Crystal	Symmetry	Theory	Result
Ge2Se5	C2/m	r²SCAN	volume per atom 26.5 Å³/atom
trigonal intermetallic Ni₂CuIn₂	P3̄m1	MACE-MPA-0 (machine-learned potential)	ΔEf -0.07 eV/atom